Computed values

r2SCAN gives NaO2Pb (P4/mmm) a N(E) within ~0.2 eV of E_F of 0.165 states/eV per atom and a Fermi velocity averaged over the Fermi surface of 8.199 10⁵ m/s. rev-vdW-DF2 predicts that As4IP (P4mm) (remark: doubtful) has a N(E) within ~0.2 eV of E_F of 0.462 states/eV per atom. LDA predicts that NiFe (Pmm2) has a N(E) within ~0.2 eV of E_F of 1.068 states/eV per atom, a spin polarization near E_F of -27.73 % and a maximum local spin moment of 2.457 μ_B. Measurements on Fe0.5Ni0.5 (alloy, Fm-3m) find an ordered moment of 2.6 μB (for Fe, neutron diffraction and magnetometry). PBE gives Si3Sn (Pmma) (under uniaxial strain of +1.5% in the [010] direction) (remark: doubtful: the k-mesh, or the interpolation on it, may be too coarse) a N(E) within ~0.2 eV of E_F of 0.167 states/eV per atom. WC gives body-centered cubic elemental ruthenium a N(E) within ~0.2 eV of E_F of 1.969 states/eV per atom and a Fermi velocity averaged over the Fermi surface of 3.643 10⁵ m/s. r2SCAN predicts that NaPt4Sb2 (R-3m) has a N(E) within ~0.2 eV of E_F of 0.504 states/eV per atom. rSCAN gives CGeSi2 (P-4m2) (under uniaxial strain of +0.8% in the [110] direction) a N(E) within ~0.2 eV of E_F of 0.176 states/eV per atom and a Fermi velocity averaged over the Fermi surface of 4.904 10⁵ m/s. PW91 predicts that LaTaTe (P4/nmm) (at 2 GPa) has a N(E) within ~0.2 eV of E_F of 1.532 states/eV per atom.